Computed values

B3LYP-D4/C-PCM with no outer waters run on aqueous [Si(C3H3O4)(OH)3] complex, tetrahedral, singlet, ligand bound by 1 carboxyl O, protonated at carboxyl O; ligand, in any protonation state: malonate finished: highest harmonic wavenumber = 3811 cm-1